DFT-r2SCAN run on MgMnRhPt in F4̄3m finished: V/N = 14.7 Å^3/atom
r2SCAN+rVV10 run on C₁₂H₁₄I₂N₂O₈ in P1̄ finished: ΔE_f = -0.10 eV per atom
DFT-r2SCAN run on Sc₅Ga₂Te₂ in Cmce finished: average net Bader charge per Sc atom = 1.42 e, average net Bader charge per Ga atom = -2.00 e, average net Bader charge per Te atom = -1.56 e
DFT-r2SCAN run on manganese in Cmcm finished: mean Mn Bader volume = 15.0 Å3
DFT-r2SCAN run on CaScRh in P4/nmm finished: rigidity modulus = 22.9 GPa, Young's modulus = 60.5 GPa, Poisson coefficient = 0.32, mass per unit volume = 4.40 g cm⁻³, hydrostatic bulk modulus = 56.4 GPa, universal anisotropy index A^U = 0.59
r2SCAN+rVV10 run on Rb₂Li₃I₅ in C2/m finished: m* of holes at 10° from the c-axis = 0.61 m0, hole eff. mass (b direction) = 3.2 m0, m* of holes at 10° from the normal to (100) = 4.2 m0
DFT-r2SCAN run on VNi₆Ge in P4/mmm (remark: metallic, and in good metals electrons carry most of the heat) finished: ratio of bulk modulus to shear modulus = 2.26, longitudinal wave speed c_L = 6.29 km/s, transverse elastic wave velocity v_t = 3.32 km/s, average acoustic velocity = 3.71 km/s, Θ_D = 498 K, amorphous limit of the lattice thermal conductivity = 1.5 W m-1 K-1
r2SCAN+U run on CaMg₃₀CoO₃₂ in P4/mmm finished: dE_g/dP = -12.2 meV/GPa, calculated V(dE_g/dV) = 2.02 eV, hydrostatic bulk modulus = 165 GPa